Calculated properties

[transition-state theory with Eckart tunneling on PW6B95-D3(BJ)//ωB97X-D3(BJ)] gas-phase silylation Ni(Me-amd)2 + SiH4 → Ni(Me-amd)(SiH3) + HMe-amd, HMe-amd: N,N'-dimethylacetamidine, Me-amd: N,N'-dimethylacetamidinate (remark: not checked against measurements; needs a change of spin, so may be far slower): log10 k (k in cm³ molecule⁻¹ s⁻¹, 100 °C, triplet path, high-pressure limit) = -24.3, log10 k (k in cm³ molecule⁻¹ s⁻¹, 200 °C, triplet path, high-pressure limit) = -21.7, log10 k (k in cm³ molecule⁻¹ s⁻¹, 300 °C, triplet path, high-pressure limit) = -19.9, log10 k (k in cm³ molecule⁻¹ s⁻¹, 400 °C, triplet path, high-pressure limit) = -18.6
[transition-state theory with Eckart tunneling on ωB97M-V//ωB97X-D3(BJ)] gas-phase abstraction channel Ir(EtCp)(CO)2 + OH → Ir(cyclo[C(CHCH3)CHCHCHCH])(CO)2 + H2O (remark: not checked against measurements; overstated, as the saddle lies below the reactants): log₁₀[k∞(100 °C)/(cm³ molec⁻¹ s⁻¹)] = -11.9, log₁₀[k∞(200 °C)/(cm³ molec⁻¹ s⁻¹)] = -12.1, log₁₀[k∞(300 °C)/(cm³ molec⁻¹ s⁻¹)] = -12.3, log₁₀[k∞(400 °C)/(cm³ molec⁻¹ s⁻¹)] = -12.4